Calculated properties

compound	space group	method	result
VFe6Si5 (vanadium iron silicide)	Immm, No. 71	r2SCAN meta-GGA	mean Bader basin volume V_Bader of V 8.5 Å3; mean Bader basin volume V_Bader of Fe 10.9 Å3; mean Bader basin volume V_Bader of Si 10.3 Å3
Sr5Rh2Sb (strontium rhodium antimonide)	I4/mcm, No. 140	r2SCAN meta-GGA	electronic density of states at the Fermi level N(EF) 0.42 per eV per atom
Fe5O24P6Te	P1, No. 1	r²SCAN+U	Fe 3d PDOS per atom integrated over occupied states 5.8; mean energy of the filled iron 3d states measured from the valence band edge -5.45 eV; P 3p PDOS per atom integrated over occupied states 1.0; mean energy of the filled phosphorus 3p states measured from the valence band edge -6.31 eV; Te 5s PDOS per atom integrated over occupied states 1.4; mean energy of the filled tellurium 5s states measured from the valence band edge -9.90 eV
TlCrHfSe4	P2/m	HSE06 hybrid DFT	computed energy gap 1.19 eV